Calculated properties

•N≡Ga3 dangling bond with an added F, near the interface of SiO$_{2}$ on polar-face GaN, 1.1 Å into the GaN from interface 2, the N face, (000-1), of GaN against SiO2 by DFT-HSE06 (remark: one site in one model; the site was built around H, so may be tight; a lower structure may be missing; the passivant doesn't stay bonded at the defect; the defect moves or rebonds away from this site; not checked against measurements) → F trapping energy relative to the F interstitial 4.9 Å into GaN (positive = bound), E$_{F}$ at the gap center of GaN 1.45 eV, E$_{bind}$(F) w.r.t. F_i 4.9 Å into GaN, positive if bound, E$_{F}$ at CBM(GaN) 1.00 eV